First-principles data

Compound, Case, Theory, Remark, Energy change on moving the solute from a substitutional site in bulk Mo to the most stable segregation site [eV]
Hf at the Σ3 (111)[1-10] symmetric tilt grain boundary of bcc Mo, one segregated atom for every 0.69 nm² of boundary, r2SCAN, this method missed its lab check, -0.39